{"compound": "NiV", "space_group": "No. 123", "method": "PBEsol", "C33 [GPa]": 373.1, "C44 [GPa]": 144.4, "highest Γ-point phonon frequency of the simulation cell [cm^-1]": 331.6, "ν (Hill average)": 0.322, "longitudinal wave velocity of the polycrystalline aggregate [km/s]": 6.616, "polycrystalline shear wave velocity [km/s]": 3.390}
{"compound": "Al3Rh3Si", "space_group": "No. 166", "method": "HSE06", "C33 [GPa]": 308.0, "C44 [GPa]": 50.35, "ν (Hill average)": 0.367, "longitudinal wave velocity of the polycrystalline aggregate [km/s]": 6.153, "polycrystalline shear wave velocity [km/s]": 2.823, "Debye temperature Θ_D from the average sound velocity [K]": 390.1}
{"compound": "Sr2SeI2", "space_group": "No. 166", "method": "HSE06+D3", "C33 [GPa]": 15.85, "C44 [GPa]": 4.13, "ν (Hill average)": 0.264}
{"compound": "Co8MoWNb2", "space_group": "No. 156", "method": "PBEsol", "C33 [GPa]": 478.5, "C44 [GPa]": 92.52, "ν (Hill average)": 0.308, "longitudinal wave velocity of the polycrystalline aggregate [km/s]": 6.402, "polycrystalline shear wave velocity [km/s]": 3.372, "Debye temperature Θ_D from the average sound velocity [K]": 491.5}
{"compound": "WCo2Si2", "space_group": "No. 139", "method": "PBEsol", "C33 [GPa]": 390.9, "C44 [GPa]": 72.94, "ν (Hill average)": 0.337, "longitudinal wave velocity of the polycrystalline aggregate [km/s]": 6.069, "polycrystalline shear wave velocity [km/s]": 3.007, "Debye temperature Θ_D from the average sound velocity [K]": 437.9}
{"compound": "GaAuZr", "space_group": "No. 187", "method": "PBEsol", "C33 [GPa]": 156.9, "C44 [GPa]": 81.47, "ν (Hill average)": 0.299, "longitudinal wave velocity of the polycrystalline aggregate [km/s]": 4.578, "polycrystalline shear wave velocity [km/s]": 2.452, "Debye temperature Θ_D from the average sound velocity [K]": 310.1}
{"compound": "Ta3WTi2C6", "space_group": "P-3m1", "method": "PBEsol", "C33 [GPa]": 560.9, "C44 [GPa]": 253.7, "ν (Hill average)": 0.220, "longitudinal wave velocity of the polycrystalline aggregate [km/s]": 7.232, "polycrystalline shear wave velocity [km/s]": 4.333, "Debye temperature Θ_D from the average sound velocity [K]": 651.9}
{"compound": "CuMo2Al3", "space_group": "No. 123", "method": "PBEsol", "C33 [GPa]": 290.7, "C44 [GPa]": 68.64, "ν (Hill average)": 0.332, "longitudinal wave velocity of the polycrystalline aggregate [km/s]": 5.925, "polycrystalline shear wave velocity [km/s]": 2.973, "Debye temperature Θ_D from the average sound velocity [K]": 406.0}